Simulation summary

According to binary-encounter-Bethe (BEB) theory on G0W0 levels//ωB97X-D3(BJ), gaseous CFClBr (name: bromochlorofluoromethyl radical) (remark: this method missed its lab check) has a peak total electron-impact ionisation cross-section of 9.99 Å².